r2SCAN meta-GGA gives Sc7NbN8 (#225) an E_f of -2.1 eV atom⁻¹. DFT-LDA gives the ordered LaTe0.25S0.75(01-18) surface (#166) an E_vac − EF of 2.6 eV. r2SCAN+rVV10 predicts that the (11-26) surface of CuUF6 (R-3) has a specific surface energy of 0.4 J m-2. HSE06+D3 predicts that Ba(AsF6)2 (barium hexafluoroarsenate) (#115) has a computed band gap of 8.3 eV.